First-principles data

| Crystal | Space group | Case | Functional | Remark | max. displacement of host atoms [Å] |
|---|---|---|---|---|---|
| Ti3Al3Si2C4 | P-3m1 | neutral antisite aluminum on the titanium sublattice (Al_Ti) (6-fold site), 48-atom supercell | DFT-r2SCAN | doubtful: the cells may differ in a second way, such as a distortion that only some of them made, so their differences needn't come from the stated change | 0.222 |
| LaScGa6 | P4/mmm | neutral nitrogen interstitial defect (N_i), 32-atom supercell | DFT-r2SCAN | - | 0.192 |
| Al3B2As5 | Cm | neutral arsenic monovacancy (V_As) (next to 1 B), 30-atom supercell | DFT-r2SCAN | - | 0.512 |
| Sc2FeS4 | I41/amd | neutral copper interstitial defect (Cu_i), 28-atom supercell | DFT-PBEsol | doubtful: a reported test of magnetic order or of stability may not show what is said of it | 2.021 |
| Pt5SiBi | P4/mmm | neutral platinum monovacancy (V_Pt) (11-fold site), 28-atom supercell | DFT-r2SCAN | - | 0.298 |
| CaMg4Ir | Pmma | neutral antisite iridium on the magnesium sublattice (Ir_Mg) (site 1 of 3), 24-atom supercell | DFT-r2SCAN | - | 0.201 |
| AuCu6Sn5 | P-6m2 | neutral copper interstitial (Cu_i), 36-atom supercell | DFT-r2SCAN | - | 0.324 |
| CaLa4Se5 | I4/m | neutral calcium interstitial (Ca_i), 30-atom supercell | DFT-r2SCAN | - | 0.486 |
| La2PdZn4Ga3 | P-4m2 | neutral zinc interstitial (Zn_i), 30-atom supercell | DFT-r2SCAN | - | 2.654 |
| CuGa5O8 | F-43m | neutral hydrogen interstitial defect (H_i), 28-atom supercell | DFT-r2SCAN | - | 0.710 |
| RbFeO6I | P312 | neutral oxygen interstitial (O_i), 27-atom supercell | DFT-r2SCAN | - | 0.050 |
| Pd5Cu5B2 | F-43m | neutral oxygen interstitial defect (O_i), 24-atom supercell | DFT-r2SCAN | - | 0.267 |